Calculated properties

[r²SCAN ΔSCF on r²SCAN+rVV10 geometries] OH-terminated bixbyite In2O3(111) with a bridging OH density of 3.4 nm⁻², S atom (in C2H5S; bonded to C, and to In of the surface; accepting 2 H bonds from O) of reacted EtSH (split into C2H5S (on In) and H (on O)), adsorbed at an areal density of 0.56/nm² (remark: not checked against measurements; other products may be lower): S 2p3/2 BE shift from S bonded to H and C in ethyl mercaptan vapor = -3.29 eV, initial-state part of the S 2p3/2 shift (relative to S bonded to H and C in gaseous EtSH) = -1.10 eV, final-state (screening) part of the S 2p3/2 shift (relative to S bonded to H and C in gaseous EtSH) = -2.19 eV
[rev-vdW-DF2//r²SCAN+rVV10] amorphous HfO2 with 6.7 OH/nm², reaction [C5H7O2]* + HfCp2Cl2 → Cl* + [C5H7O2]Hf(C5H5)2Cl* (HfCp2Cl2 = dichlorobis(cyclopentadienyl)hafnium) at a full inhibitor layer of acetylacetone (enol) (bound by Hacac + OH* → C5H7O2* + H2O; 3.3 per nm²), 1.19 nm² surface unit cell (remark: not checked against measurements; from a constrained structure, not a true saddle; one patch of a glass that a learned potential made): transition-state energy relative to the separated reactants = 1.61 eV, E_TS − E_IS, with the adsorbed state as initial state (IS) = 2.24 eV
[LAK on r²SCAN geometries] amorphous Ga-Zn oxide (Ga:Zn = 2:1), Ga atom (neighbours O at 1.78, 1.81 and 1.83 Å; nearest metal Zn at 3.01 Å; 1.86 Å from the defect) at an O vacancy (charge +1; the missing O was bonded to 3 Ga; nearest metals Ga at 1.6 Å, Ga at 1.9 Å, Ga at 2.2 Å, Zn at 3.4 Å and Ga at 3.5 Å) (remark: not checked against measurements; a learned potential made the glass; the isotropic part lacks core polarization; this form is never the stable one in HSE06): A_iso(⁶⁹Ga) = 198 MHz, ⁶⁹Ga principal hyperfine coupling (smallest in magnitude) = 167 MHz, principal ⁶⁹Ga hyperfine coupling constant of intermediate magnitude = 167 MHz, principal value of A(⁶⁹Ga) with the largest magnitude = 260 MHz
[r²SCAN+rVV10] polar o-HfO2 co-doped with cation-site Ta (12.5%) and anion-site N (6.25%), no applied stress, one quasirandom Hf28Ta4O60N4 supercell, single-domain homogeneous reversal, Pbcm-mediated, O crossing from one side of the cation planes to the other (remark: this method missed its lab check; real films switch at far lower fields): E_c,int from the path's maximum slope, forward direction = 16.9 MV/cm, ideal coercive field from the steepest point of the switching energy profile, backward = 17.3 MV/cm
[r²SCAN+rVV10] single Mn atom on free-standing ML 1H-WSe2 with an in-plane Se divacancy, both vacancies in the top face at adjacent sites, as adsorbed, incident from above, supercell with 79 atoms in the sheet: ε_HOMO relative to E_vac on the atom's side = -5.13 eV, lowest unoccupied level relative to vacuum on the atom side = -4.00 eV
[optB88-vdW//rev-vdW-DF2] CH3CH2CH2CH2(ads) on NiSi(111) with Ni/Si termination (remark: the same calculation in rev-vdW-DF2 missed its lab check): formation energy referenced to gas-phase CH4 and H2 = 1.22 eV
[r²SCAN on r²SCAN+rVV10 geometries] La2Si2O7 glass, reaction La-O + HF → La-F + H-O of one molecule with one La-O bond, lowest value found among bonds of this type (remark: the same calculation in r2SCAN+rVV10 missed its lab check on reaction energies; a learned potential made the glass; the search is unsure in glasses with a metal; the attacked bond doesn't fully break): ΔE_r with respect to the isolated gas molecule and the empty glass host (exothermic if < 0) = -2.47 eV
[PBE0-D3(BJ)//ωB97X-D3(BJ)] dissociative electron ionisation of an isolated MoBr(CO) molecule into MoBr⁺, neutral CO and 2 outgoing electrons (remark: not checked against measurements): thermochemical threshold at 0 K = 9.63 eV
[r²SCAN+rVV10] wurtzite GaN with Sc on 41.7% of the cation sites, (0001) film at +2% biaxial strain, one quasi-random Ga28Sc20N48 cell, single domain (remark: this method missed its lab check): clamped-film piezoelectric coefficient d33,f along the film normal = 18.94 pm/V
[transition-state theory on RPBE//r²SCAN+rVV10] low-cristobalite SiO2(101) with 4.9 single silanol groups per square nanometre, reaction O-MoCl4* + HCOOH → O-MoCl3(O2CH)* + HCl (co-reactant's ligand exchange; following O-H* + MoCl5 → O-MoCl4* + HCl; the grafted Mo is bonded to one O of the surface), surface cell area 1.63 nm² (remark: r2SCAN+rVV10 missed its lab check on barriers; a lower path may exist): log10 r (r in s⁻¹ per free site), from the gas phase at 1 Torr and 100 °C = -9.1, log10 r (r in s⁻¹ per free site), from the gas phase at 1 Torr and 200 °C = -6.9, log10 r (r in s⁻¹ per free site), from the gas phase at 1 Torr and 300 °C = -5.5, log10 r (r in s⁻¹ per free site), from the gas phase at 1 Torr and 400 °C = -4.4
[ωB97M-V/SMD//B3LYP-D4 with no outer waters] dication [Ga(CH3O3S)(H2O)5]²⁺ in water, octahedral, singlet, ligand bound by 1 sulfuryl O; ligand, in any protonation state: methanesulfonate: IAO charge on Ga = 1.39 e, intrinsic atomic orbital charge on the methanesulfonate ligand = -0.59 e, mean net charge per inner-sphere water molecule in the intrinsic atomic orbital basis = 0.24 e, IAO charge on the most positive H = 0.458 e
[transition-state theory on optB88-vdW//r²SCAN+rVV10] bare Ru(0001), reaction Hf(OtBu)4 → C16H35HfO4* + H* (by C-H scission; Hf(OtBu)4 = tetrakis(tert-butoxo)hafnium) at a full inhibitor layer of bis(dimethylamino)dimethylsilane (bound by SiMe2(NMe2)2 → SiC6H17N2* + ½ H2; 1.9 per nm²), 1.57 nm² cell, gas at 10 Pa (remark: not checked against measurements; the inhibitors move aside, over an unknown barrier; with estimated vibrations): Arrhenius activation energy of the surface reaction starting from the adsorbed state at 250 °C = 1.90 eV, common logarithm of the forward reaction rate coefficient (per second, from the adsorbed state) at 250 °C = -6.9, log10 k_r (reverse reaction, k_r in s⁻¹) at 250 °C = 1.9, log10 γ (γ = reaction probability per collision) at 250 °C = -17.3
[r²SCAN] β-Si3N4 in No. 176, vacant nitrogen site, lowest formation energy configuration for each q (remark: not checked against measurements): lowest principal value of the elastic dipole tensor for q = +1, E_F = E_VBM (positive = expansive) = -4.4 eV, middle principal elastic dipole moment at charge +1, Fermi level at VBM (sign convention: positive expands the crystal) = -4.4 eV, elastic dipole tensor, max. principal value (q = +1, E_F at VBM, > 0 for expansion) = -3.3 eV
[transition-state theory on optB88-vdW//r²SCAN+rVV10] bare (110) face of molybdenum, MoCl5 adsorbed on a full inhibitor layer of p-toluidine (bound by toluidine → C7H8N* + ½ H2; 2.0 per nm²), less one molecule per cell,, 1.54 nm² surface unit cell (remark: not checked against measurements; with estimated vibrations): Arrhenius activation energy for molecular desorption (400 °C) = 5.02 eV, log10 of the first-order rate constant for molecular desorption in s⁻¹ at 250 °C = -30.3, log10 of the first-order rate constant for molecular desorption in s⁻¹ at 400 °C = -19.5, log10 of the first-order rate constant for molecular desorption in s⁻¹ at 550 °C = -12.7
[HSE06 on r²SCAN geometries] amorphous InGaZnO4 (cooled at 270 K/ps), O atom (bonded to 2 In, 1 Ga and 1 Zn; to 1 In, 1 Ga and 1 Zn without the defect; 3.88 Å from the defect) at an O vacancy (charge +2; the missing O was bonded to 2 In and 2 Zn; nearest metals Zn at 1.6 Å, Zn at 1.9 Å, In at 2.5 Å, In at 2.6 Å and Ga at 3.0 Å) (remark: such values missed their lab check; a learned potential made the glass; includes a lasting rearrangement of the glass; the sign means little, as η is near 1): electric quadrupole coupling constant C_Q of the O-17 nucleus = 3.14 MHz
[HSE06-D3(BJ)//r²SCAN+rVV10] Si(100)(2×1)-H, one H atop each dimer atom, etch step (*Si)2(*SiH)SiF + HF(g) → (*Si)(*SiH)SiF2 + *SiH (HF breaking the Si-Si back bond), surface unit cell of 1.18 nm² (remark: not checked against measurements): reactant adsorption energy before reaction (negative means binding) = -0.33 eV, reaction energy ΔE_r from the isolated reactants to the product = -0.64 eV
[transition-state theory on optB88-vdW//r²SCAN+rVV10] bare (111) face of copper, RuO4 adsorbed on a full inhibitor layer of butanoic acid (bound by nPrCOOH → C4H7O2* + ½ H2; 6.1 per nm²), surface cell area 1.48 nm², p = 10 Pa (remark: not checked against measurements; it binds more strongly between the inhibitors; the adsorbed precursor is ionized, so this holds only at about one per cell; with estimated vibrations): log10 θ_eq of the intact molecule at 250 °C, neglecting reactions = -5.4
[transition-state theory on ωB97M-V//r²SCAN+rVV10] amorphous TiO2 with 4.1 OH/nm², reaction [C4H9O3P]H* + MoO2Cl2 → [C4H9O3P]MoO2Cl* + HCl at a full inhibitor layer of butylphosphonic acid (bound by BuPO3H2 + OH* → PC4H10O3* + H2O; 3.4 per nm²), surface cell area 1.46 nm², p = 10 Pa (remark: not checked against measurements; a chelated product may be lower; from a constrained structure, not a true saddle; one patch of a glass that a learned potential made; the products lie above the transition state; the separated products may be too high; with estimated vibrations): log10 of the net rate per site in s⁻¹ at 250 °C, ignoring competing reactions = -1.3, log10 of the net rate per site in s⁻¹ at 400 °C, ignoring competing reactions = -0.5, log10 of the net rate per site in s⁻¹ at 550 °C, ignoring competing reactions = -0.1
[r²SCAN+rVV10] Si46N32C26H28 model of a-SiCN:H at 21 at% H, one CO molecule, at the limiting aperture of a single model cell, centered 1.66 Å from the closest atom of the undeformed glass, with a nearest contact of 1.96 Å from diffusant C to network H (remark: not checked against measurements; the glass is a bond-switching model; for the intact gas, which may also react with the glass; the gas reacts beyond the saddle): permeation barrier (highest point on the lowest-barrier path through the glass, relative to the free gas) = 1.38 eV, diffusion barrier (highest point on the lowest-barrier path through the glass, relative to the lowest-energy site) = 1.70 eV, zero-point energy correction to the permeation barrier = 0.06 eV
[CCSD(T)//ωB97X-D3(BJ)] gaseous HOF, name: hypofluorous acid (remark: not checked against measurements): vertical ionisation energy (VIE) = 12.87 eV, adiabatic ionization energy = 12.65 eV, adiabatic EA with the anion optimized to a complex of weakly interacting fragments = 2.78 eV, negative-ion vertical detachment energy (ion made up of loosely held fragments) = 5.04 eV
[HSE06-D3(BJ)//r²SCAN+rVV10 with a CCSD(T) cluster correction] otherwise H-terminated Si(110), reaction GeH4(g) → GeH3* + H* (dissociative adsorption; GeH3 goes to the Si atom and H to the Ge atom) at two bonded surface atoms (bare Si and bare Ge), surface cell area 1.25 nm² (remark: not checked against measurements): reactant adsorption energy (negative if bound) = -0.33 eV
[a mean-field microkinetic model on RPBE//rev-vdW-DF2 (worse than guessing on published processes)] thermal ALD of RuAl on Al-terminated RuAl(100) from Ru(C6H6)(chd), then Al(CH3CH(CH2)CH3)3, doses: 10 Pa for 2 s then 100 Pa for 10 s, with 5 s purges, chd: 1,3-cyclohexadiene (remark: this model missed its lab check; growth from the precursor alone may be false; the model has no sink for the precursor's carbon, so any that stays limits growth; no growth of RuAl; that may be false, as this functional puts deposition too far uphill): net growth per cycle (GPC) of Al at 400 °C = 0.00 atoms/nm², net growth per cycle (GPC) of Ru at 400 °C = 0.00 atoms/nm²
[scalar-relativistic MP2] an isolated pair of neutral Cl and Cr atoms, lowest electronic state found, relative to the separate atoms (remark: not checked against measurements): pair interaction energy at an interatomic distance of 0.2 Å = 7853.7 eV, pair interaction energy at an interatomic distance of 0.25 Å = 5009.2 eV, pair interaction energy at an interatomic distance of 0.3 Å = 3283.7 eV, pair interaction energy at an interatomic distance of 0.35 Å = 2239.2 eV, pair interaction energy at an interatomic distance of 0.4 Å = 1575.6 eV, pair interaction energy at an interatomic distance of 0.45 Å = 1137.0 eV
[r²SCAN+rVV10//rev-vdW-DF2] nickel (111) surface with adsorbed BH, 0.85 nm² surface supercell (remark: not checked against measurements; the surface itself rearranges; at best metastable in rev-vdW-DF2): ΔE_f per adsorbate at 23.6 nm^-2 vs. BH3(g) and H2(g), mean = -1.17 eV
[HSE] oxygen vacancy near the a-HfO2/a-In3GaZn2O8 interface, at a depth of 5.5 Å in amorphous HfO2 from interface 2, 3-fold coordinated by Hf (remark: one site in one model): net spin magnetic moment in charge state 0 = 0.00 Bohr magnetons, shortest Hf-Hf distance across the vacancy in charge state 0 = 3.46 angstrom
[harmonic transition-state theory on r²SCAN+rVV10//rev-vdW-DF2] TaI5* + Al* → TaI4* + AlI* on Al-terminated Al3Ta(110) (remark: the same calculation in rev-vdW-DF2 missed its lab check on barriers; close to its periodic image, so may depend on the cell's size): log10 of the forward rate constant in site⁻¹ s⁻¹ at 200 °C and unit coverages = 11.1, log10 of the forward rate constant in site⁻¹ s⁻¹ at 300 °C and unit coverages = 11.3, log10 of the forward rate constant in site⁻¹ s⁻¹ at 400 °C and unit coverages = 11.5
[rev-vdW-DF2] iPr-amd adsorbed on Ni-terminated δ-Ni2Si(100) (axes b < a < c), iPr-amd: N,N'-diisopropylacetamidinate: smallest bond length between N of the adsorbate and Ni of the surface = 1.94 angstrom, smallest bond length between N of the adsorbate and Si of the surface = 1.90 angstrom, longest intra-adsorbate C-C bond length = 1.53 angstrom, maximum C-N bond length within the adsorbate = 1.51 angstrom
[CCSD(T)//ωB97X-D3(BJ)] ZrCl4 + N2H4 → Zr(NH2NH)Cl3 + HCl (gas-phase protonolysis) (remark: the same calculation in ωB97M-V missed its lab check on activation energies; the saddle lies below the separated products; its basis overbinds saddles with such heavy atoms, so the barrier is probably too low): ΔH‡(298 K) relative to separated reactants on the singlet surface = 10.5 kJ/mol
[ωB97M-V//ωB97X-D3(BJ)] gas-phase dissociative ionization e⁻ + MoF5(NHMe) → MoF4(NHMe)⁺ + F + 2 e⁻ (remark: not checked against measurements): thermochemical threshold at 0 K = 12.35 eV
[r²SCAN molecular dynamics] bare W(100), one impact of a neutral 25 eV He atom, incident along the normal, on a line that passes 1.46 Å from W at the top and 1.59 Å from W at the top, slab at 0 K, depths below the host's highest atom, negative above it (remark: one trajectory, not a mean): potential energy change ΔV at 97.1 fs along the trajectory = 7.34 eV, potential energy change ΔV at 142.6 fs along the trajectory = 5.12 eV, potential energy change ΔV at 226.6 fs along the trajectory = 5.45 eV
[r²SCAN+rVV10 + transition-state theory with a kT/h prefactor] near-interface V_O, amorphous HfO2 on 1L WSe2, 2.5 Å into the amorphous HfO2 from interface 1, total charge +1, reaction: H in the O vacancy → the vacancy + H on a nearby anion (remark: one path at one site in one model; not checked against measurements): log10 of the forward rate constant (s⁻¹) from the ZPE-corrected barrier at 125 °C = -15.5, log10 of the forward rate constant (s⁻¹) from the ZPE-corrected barrier at 400 °C = -3.6
[transition-state theory on rev-vdW-DF2 with r²SCAN+rVV10's prefactor] single Cu adatom on bare wurtzite ZnO(10-10) (remark: the same calculation in r2SCAN+rVV10 missed its lab check on barriers): rate constant k_hop(25 °C) per path, easiest direction = 9.3e+07 s⁻¹, rate constant k_hop(100 °C) per path, easiest direction = 7.7e+08 s⁻¹, rate constant k_hop(250 °C) per path, easiest direction = 8.6e+09 s⁻¹, rate constant k_hop(400 °C) per path, easiest direction = 3.3e+10 s⁻¹